{"formula": "interfacial Ge in the Cu(111)/N-TiN(111) coincidence interface (N-terminated TiN)", "case": "solute on an Cu site 0.8 Å from the interface, one per 0.66 nm², 4:3 cell match, 30° rotation, TiN strain -2.4% and -2.4%", "xc": "r2SCAN", "remark": "not checked against measurements; an idealized interface, with no sites tried inside the TiN", "segregation energy relative to a substitutional site in bulk Cu (negative = favorable segregation) [eV]": 0.71}
{"formula": "Ta at the Cu(111)/TaN(0001) coincidence interface with N-terminated WC-type TaN", "case": "1 solute per 0.66 nm², 4:3 surface unit cell match, twist angle 30°, TaN strain -0.6% and -0.6%", "xc": "RPBE", "remark": "not checked against measurements; an idealized interface, with no sites tried inside the TaN; the two sides sheared, so it depends on the coverage", "solute segregation energy to the lowest-energy site from a substitutional site in bulk Cu (negative if bound) [eV]": -3.02}
{"formula": "S at the Σ13 (320) symmetric tilt grain boundary about [001] in fcc Cu", "case": "Γ = 1/0.69 atoms/nm²", "xc": "PBEsol", "remark": "the same calculation in r2SCAN missed its lab check", "solute segregation energy to the lowest-energy site from a substitutional site in bulk Cu (negative if bound) [eV]": -0.84}
{"formula": "Au at the Cu(111)/β-Si3N4(0001) coincidence interface", "case": "1 solute per 0.50 nm², 9:1 surface unit cell match, twist angle 0°, Si3N4 strain -0.3% and -0.3%", "xc": "r2SCAN", "remark": "not checked against measurements; an idealized interface, with no sites tried inside the Si3N4", "solute segregation energy to the lowest-energy site from a substitutional site in bulk Cu (negative if bound) [eV]": -0.23}
{"formula": "In at the Cu(111)‖3C-SiC(111) coincidence interface, SiC being Si-terminated", "case": "most open Cu site substituted (one solute per 0.72 nm²), 13:9 commensurate cells, misorientation 13.9°, SiC strains -1.4% and -1.4%", "xc": "r2SCAN", "remark": "not checked against measurements; an idealized interface, with no sites tried inside the SiC", "segregation energy relative to a substitutional site in bulk Cu (negative = favorable segregation) [eV]": 0.06}
{"formula": "Ru at the coincidence interface of Cu(111) with Ti(0001)", "case": "one solute atom per 0.66 nm², matched at 4:3 surface cells, rotated by 30°, Ti strained by -0.6% and -0.6%", "xc": "RPBE", "remark": "not checked against measurements; an idealized interface, with no sites tried inside the Ti", "solute segregation energy to the lowest-energy site from a substitutional site in bulk Cu (negative if bound) [eV]": -1.07}
{"formula": "Sn at the Cu(111)/α-Al2O3(0001) coincidence interface with Al-terminated α-Al2O3", "case": "most open Cu site substituted (one solute per 0.72 nm²), 13:4 commensurate cells, misorientation 13.9°, Al2O3 strains -4.2% and -4.2%", "xc": "r2SCAN", "remark": "not checked against measurements; an idealized interface, with no sites tried inside the Al2O3; the cell's two interfaces act on each other across the thin layer", "segregation energy relative to a substitutional site in bulk Cu (negative = favorable segregation) [eV]": -0.73}
{"formula": "Mn at the Cu(111)/N-terminated wurtzite AlN(000-1) coincidence interface", "case": "most stable interstitial configuration, interfacial area of 0.72 nm² per solute, 13:9 surface-cell matching, rotated 13.9°, strains of -2.2% and -2.2% applied to AlN", "xc": "r2SCAN", "remark": "not checked against measurements; an idealized interface, with no sites tried inside the AlN", "segregation energy relative to a substitutional site in bulk Cu (negative = favorable segregation) [eV]": -0.68}
{"formula": "interfacial F in the Cu(111)/SiO2(0001) coincidence interface (crystalline SiO2, α-quartz structure, O-terminated)", "case": "solute replacing the most compressed Cu atom, one per 0.66 nm², 4:1 surface-cell coincidence, 0° rotation, strain on SiO2 2.8% and 2.8%", "xc": "r2SCAN", "remark": "not checked against measurements; an idealized interface, with no sites tried inside the SiO2", "segregation energy relative to a substitutional site in bulk Cu (negative = favorable segregation) [eV]": -0.05}